YSc2B6 [P6/mmm] by r2SCAN (remark: the crystal is unstable) => energy released on reaction with solid magnesium 0.38 eV per Mg atom
hexagonal B5SiZr3 [P-62m] by r2SCAN (remark: the crystal is unstable) => energy released on reaction with solid magnesium 1.56 eV per Mg atom
NdPtAl2 [Cmcm] by r2SCAN => energy released on reaction with solid magnesium 0.02 eV per Mg atom, first-step mass gain due to Mg uptake 37.7 %
rhombohedral AlHf2N [R-3m] by r2SCAN (remark: the crystal is unstable) => energy released on reaction with solid magnesium 0.01 eV per Mg atom
CsY4Ni3C9 [Pmn21] by r2SCAN (remark: the crystal is unstable) => energy released on reaction with solid magnesium 0.03 eV per Mg atom
MgHf3N [Pm-3m] by r2SCAN => energy released on reaction with solid magnesium 0.00 eV per Mg atom, first-step mass gain due to Mg uptake 0.0 %
rhombohedral NaNd3Pt8 [R3m] by r2SCAN => energy released on reaction with solid magnesium 0.92 eV per Mg atom, first-step mass gain due to Mg uptake 2.4 %